First-principles data

compound & space group & case & functional & remark & result \\
\hline
Ga2SeSTe & Cc & - & r2SCAN & doubtful & reciprocal of the direction-averaged inverse hole effective mass 0.545 m0 \\
monoclinic Ge$_5$Se$_7$ & C2/m & uniaxially strained by +2% along [100] & PBEsol & - & calculated energy band gap 0.0 eV \\
orthorhombic Ga$_3$Al$_2$P$_4$Sb & Imm2 & - & HSE06 & - & average volume per atom 22 Å³ per atom \\
Ti3SnC & Pm-3m & - & rSCAN & doubtful: it includes the strain energy of another functional's geometry & ΔE$_f$ -0.7 eV/atom \\
monoclinic CHN$_5$O$_3$ & Cc & uniaxial ε_[001] = -2.4%, ε$_⊥$ = 0 & r²SCAN+rVV10 & doubtful & electron effective mass m* 7.22 m0 \\
trigonal WSSe & P3m1 & - & r²SCAN+D3(BJ) & - & average volume per atom 19 Å³ per atom \\
orthorhombic ZrScRu & Pmmm & - & r2SCAN & - & ΔE$_f$ -0.5 eV/atom \\
orthorhombic AlMo$_3$ & Immm & - & LDA & - & average volume per atom 15 Å³ per atom \\
rhombohedral ordered Rb$_{0.8}$K$_{0.2}$H & R-3m & - & HSE06 & - & ΔE$_f$ -0.2 eV/atom \\
tetragonal BaRu$_2$SiP & I4mm & - & TASK & - & mean density of states in a window of roughly ±0.2 eV centred on E$_F$ 0.349 states/eV per atom \\
Sn2TiS6 & P-31m & - & r²SCAN+rVV10 & - & ΔE$_f$ -0.8 eV/atom \\
rhombohedral AuRhO$_2$ & R-3m & - & r2SCAN & - & average volume per atom 13 Å³ per atom \\
cubic Mn$_3$Cr$_5$ & Im-3m & - & PBEsol & - & mean density of states in a window of roughly ±0.2 eV centred on E$_F$ 1.479 states/eV per atom \\
orthorhombic Zr$_2$Ti$_4$GeAs$_2$ & Amm2 & +3% (001) biaxial strain & PBEsol & doubtful: the average over energy may be far from the value at the Fermi level itself, and can even change the other way & mean density of states in a window of roughly ±0.2 eV centred on E$_F$ 0.479 states/eV per atom \\
orthorhombic Ta$_2$Co$_2$AlAs & Pmn2$_1$ & - & HSE06 & - & calculated energy band gap 1.3 eV \\
cubic RuRhP & F-43m & - & MS1 & - & mean density of states in a window of roughly ±0.2 eV centred on E$_F$ 0.917 states/eV per atom; average band velocity magnitude at E$_F$ 4.919 10⁵ m/s \\